DFT results

Task: estimate the r2SCAN ΔSCF on r2SCAN+rVV10 geometries result for a surface Hf atom (bonded to 4 F and O, and to 2 N of the adsorbate; 0.3 Å above the adsorbate-free surface's top heavy atom) beside intact adsorbed Sn(NMe2)4 on fluorinated monoclinic HfO2(-111), with 18.3 F per nm² (coverage 0.76 per nm²) (remark: its lab check passed, but had no case like this; the surface is metastable, as it has a lower form; a bond of the surface opens; less sure for a transition metal in a compound).
Answer: initial-state contribution to the Hf 4f7/2 core-level shift relative to the substrate peak 0.56 eV